DFT results

Task: estimate the r2SCAN meta-GGA result for Mg2AlGeP in P2_1/m.
Answer: mean distance from the Mg site to its first shell of neighbours 2.890 Å